First-principles data

## hydroxylated α-cristobalite SiO<sub>2</sub>(101) (single silanols, 4.9 OH/nm²), reaction O-GaMe2* + AcOH → O-GaMe(OAc)* + CH4 (co-reactant's ligand exchange; following O-H* + GaMe3 → O-GaMe2* + CH4; the grafted Ga is bonded to one O and one OH of the surface), 1.63 nm² cell
HSE06-D3(BJ)//r2SCAN+rVV10 with a CCSD(T) cluster correction results
remark: not checked against measurements; includes a rearrangement of the surface
adsorption energy before reaction (negative if bound): -0.96 eV

## hydrogen-covered germanium (111) surface, reaction SiH3CH3(g) + H* → SiH2CH3* + H2(g) (exchange with a surface group; the two bonds swap partners) at a surface Ge atom, 1.25 nm² cell
rev-vdW-DF2//r2SCAN+rVV10 results
remark: not checked against measurements
adsorption energy before reaction (negative if bound): -0.17 eV
reaction energy (from the separated reactants to the separated products): -0.38 eV
reaction energy (from the separated reactants to the adsorbed products, before desorption): -0.42 eV
desorption energy of the gaseous product: 0.04 eV